Calculated properties

1. SnPtSe4 in P-3m1: r²SCAN+rVV10 density of states N(E) averaged over approximately E_F ± 0.2 eV 0.113 states/eV per atom
2. ZrWC₂ in P6̄m2: PBEsol frequency of the lowest Γ-point optical mode (negative values denote imaginary frequencies) 140.0 cm^-1